First-principles data

crystal & space group & case & method & remark & result \\
\hline
RhSi$_{2}$ & No. 225 & on the lattice of RhGe2 & DFT-LDA & - & DOS near E$_{F}$ (about ±0.2 eV) 0.388 states/eV per atom; mean magnitude of the group velocity on the Fermi surface 7.377 10⁵ m/s \\
CuSiO3 & Pmma & - & AM05+SOC & not the ground state & net magnetization 0.20 μB per atom \\
SnTl$_{2}$I$_{6}$ & No. 225 & - & DFT (r2SCAN) & - & formation energy from the elements -0.68 eV/atom \\
Ni$_{2}$CoSb$_{8}$ & No. 2 & - & DFT (PBEsol) & - & calculated energy gap 0.00 eV \\
Mn$_{3}$N & No. 182 & +0.8% biaxial strain in the (10-10) plane & SevenNet-l3i5 (machine-learned potential) & - & ΔE vs. the undeformed cell 1.262 meV per atom; average in-plane stress (σ$_{xx}$ + σ$_{yy}$)/2 (tensile > 0) 2.403 GPa \\
C$_{4}$Cl$_{3}$CoO$_{4}$Si & No. 146 & - & HSE06+D3 & - & calculated E$_{g}$ (direct) 5.432 eV \\
C$_{7}$H$_{4}$Br$_{2}$O & No. 11 & -1.5% biaxial strain in the (010) plane & r2SCAN+D3(BJ) & - & calculated energy gap 1.94 eV \\
GaAlMn$_{2}$Ge$_{2}$ & No. 74 & spins ferromagnetic & DFT (PBEsol) & - & net magnetization 0.55 μB per atom \\
C2N2Se3 & Pnma & at 3 GPa & DD-r2SCANH & - & calculated E$_{g}$ (direct) 3.434 eV \\
Al$_{2}$Ba$_{4}$Ge$_{2}$AsP & No. 6 & - & hybrid DFT (HSE06) & - & calculated E$_{g}$ (direct) 0.874 eV; median energy of optical transitions 2.702 eV \\
Cr$_{2}$Cu$_{2}$Sr$_{2}$TeS$_{5}$ & No. 6 & - & DFT-LDA & - & calculated energy gap 0.15 eV \\
C$_{9}$H$_{3}$Cl$_{2}$NO$_{2}$S & No. 15 & - & HSE12 & doubtful & m$_{h}$* (harmonic average over directions) 4.945 m_e \\
C$_{2}$H$_{9}$N$_{4}$O$_{4}$As & No. 9 & at 1.5 GPa & PET-MAD-S 1.6+D3(BJ) (machine-learned potential) & - & lowest Γ-point phonon frequency excluding acoustic modes (imaginary reported as negative) 43.23 cm^-1 \\
MgNb2O6 & P-31m & on the lattice of MgV2O6 & hybrid DFT (HSE06) & doubtful: two programs disagree under PBEsol & m$_{h}$* (harmonic average over directions) 1.687 m_e \\
VZrS$_{3}$Se & No. 6 & +1.5% uniaxial strain along [010], other dimensions held & hybrid DFT (HSE06) & - & max. atomic spin moment m$_{s}$ 1.183 μB \\
Al$_{2}$PAs & No. 122 & - & TASK & - & calculated energy gap 2.41 eV \\
Mg$_{2}$Na$_{2}$AsP & No. 115 & - & DFT (r2SCAN) & - & m$_{h}$* (harmonic average over directions) 0.373 m_e \\
chalcopyrite MgSiAs$_{2}$ & No. 122 & -1.5% biaxial strain in the (100) plane & HLE17 & - & median energy of optical transitions 4.734 eV \\
MgLa2Li3Al4 & P-4m2 & - & r2SCAN+SOC & - & DOS near E$_{F}$ (about ±0.2 eV) 0.719 states/eV per atom \\
MnMgBr$_{6}$ & No. 149 & - & hybrid DFT (HSE06) & - & electron effective mass m* 0.91 m_e \\
SrGe2Te3 & P-3m1 & - & HSE12 & - & calculated energy gap 1.75 eV \\
PbMn2Cl6 & P-31m & +1% uniaxial strain along [0001] & DFT (PBEsol) & - & unit-cell parameter a 6.427 Å; c lattice constant 6.239 Å; crystal density 3.941 g/cm³; mean nearest-neighbour (NN) spacing 2.538 Å; minimum first-shell distance around Mn 2.494 Å; first-shell Mn bond distance (max.) 2.494 Å \\
C$_{30}$H$_{12}$O$_{4}$ & No. 2 & - & mBEEF & doubtful: it includes the strain energy of another functional's geometry & formation energy from the elements -0.19 eV/atom \\
K$_{2}$LiF$_{6}$ & No. 189 & - & TPSS & - & DOS near E$_{F}$ (about ±0.2 eV) 1.764 states/eV per atom \\